Simulation summary

According to HSE06//r²SCAN+rVV10, the reaction S(surface) + H2O(g) → O(surface) + H2S(g) on single-layer MoS2 after substitution of 11.5 S/nm² by O (1.40 nm² cell) (remark: not checked against measurements) has a coverage-averaged reaction energy, 0 → this coverage of 1.68 eV and an avg. reaction energy, initial coverage 8.6 nm⁻², final coverage as stated of 1.91 eV.
At the ωB97M-V/C-PCM//B3LYP-D4 level, the aqueous reaction CH3COOH + Si(CH3)(OSiH3)3 → Si(CH3)(OSiH3)2(OC(O)(CH3)) + SiH3(OH) (undissociated molecules at 1 mol/L in pure water, no explicit solvent) (remark: checked against only a few measurements) shows a reaction free energy at 25 °C of 25.1 kJ/mol.
According to r²SCAN+rVV10, single Cr atom on freestanding monolayer 1H-MoS2 with one Mo and its six coordinating S atoms removed (where it lands, in a periodic sheet of 74 atoms) has a highest occupied molecular orbital (HOMO) energy with respect to the vacuum on the atom's side of the sheet of -5.83 eV and a LUMO energy relative to the vacuum level on the atom's side of -5.53 eV.
At the RPBE//r²SCAN+rVV10 level, the reaction H* + H* → H2(g) (recombinative desorption) at the two atoms of one dimer (Si-H and Si-H) on otherwise clean Si(001)-2×1, calculated in a cell of four dimers (1.18 nm² cell) (remark: r2SCAN+rVV10 missed its lab check on barriers) shows a ΔE‡ of 2.32 eV and a reverse activation barrier measured from the adsorbed final state of 0.62 eV.
At the rev-vdW-DF2//r²SCAN+rVV10 level, the reaction O-H* + Ru(EtCp)(dmpd) → O-Ru(EtCp)* + Hdmpd (Ru(EtCp)(dmpd) = (2,4-dimethylpentadienyl)(ethylcyclopentadienyl)ruthenium) at a full inhibitor layer of (dimethylamino)trimethylsilane (bound by SiMe3(NMe2) + H* → SiC3H9* + C2H7N; 0.7 per nm²) on methylated amorphous SiO2 (a model of SiOCH), with 2.8 Si-CH3 and 1.4 OH per nm² (1.45 nm² cell) (remark: not checked against measurements; one patch of a glass that a learned potential made; the slab may have a lower form; the top may be a constrained point on the way into the layer) shows an E_TS relative to the separated reactants of 1.16 eV and an inhibitor-induced shift in transition-state energy (inhibited minus uninhibited surface, each at its best site) of 0.68 eV.
According to scalar-relativistic LDA, a free pair of neutral tin and antimony atoms (lowest electronic state found, spin-unrestricted) (remark: unlike r2SCAN's) has a net number of unpaired electrons at 0.8 Å of 1.
At the r²SCAN-D4/SMD//B3LYP-D4 with no outer waters level, the aqueous conversion of [Sb(C2H4NO2)(OH)2(H2O)] (roughly square pyramidal, singlet, ligand bound by 1 amine N and 1 carboxyl O) to [Sb(C2H4NO2)(OH)2] (seesaw, singlet, ligand bound by 1 amine N and 1 carboxyl O) (balanced by liquid water; ligand, in any protonation state: glycinate) (remark: not checked against measurements) shows a standard-state Gibbs free energy change (25 °C) of -9.4 kJ/mol.
According to PBE0-D3(BJ)/SMD//B3LYP-D4, the aqueous cleavage of the Si-O bond of Si(OH)3-OSi(OH)3 (a cluster model of SiO2) by water (helped by acetic acid) (3 further explicit waters, etchant at 1 mol/L, associative path) (remark: this method missed its lab check) has a free energy of activation ΔG_act (25 °C, max. rise from reactants or any prior minimum) of 81.1 kJ/mol and a log10(k_Eyring/s⁻¹) per bond at 25 °C with 1 mol/L etchant of -1.4.